Simulation summary

1. α-quartz germanium dioxide (space group P3121, no. 152), substitutional yttrium impurity at the germanium site next to a substitutional fluorine impurity at the oxygen site, charge state 0: DFT-r2SCAN (remark: such values missed their lab check) initial-state Ge 2p binding-energy shift from the perfect crystal (one atom 4.0 Å from the defect's centre, the lower in value of 2 sorts there) -0.59 eV, initial-state Ge 2p binding-energy shift from the perfect crystal (one atom 4.0 Å from the defect's centre, the higher in value of 2 sorts there) 0.27 eV, initial-state Ge 2p binding-energy shift from the perfect crystal (one atom 4.2 Å from the defect's centre) -0.53 eV, initial-state O 1s binding-energy shift from the perfect crystal (one atom 4.3 Å from the defect's centre) 0.19 eV
2. α-germanium, substitutional silicon next to substitutional nitrogen, experimental lattice constants, q = +1: DFT-r2SCAN (remark: such values missed their lab check; one k-point can split like atoms by about 0.3 eV) initial-state Ge 2p binding-energy shift from the perfect crystal (mean over 3 atoms 2.7 Å from the defect's centre) 1.11 eV, initial-state Ge 2p binding-energy shift from the perfect crystal (mean over 3 atoms 3.0 Å from the defect's centre) 0.22 eV, initial-state Ge 2p binding-energy shift from the perfect crystal (mean over 6 atoms 4.1 Å from the defect's centre) 0.25 eV, initial-state Ge 2p binding-energy shift from the perfect crystal (mean over 3 atoms 4.8 Å from the defect's centre) 0.30 eV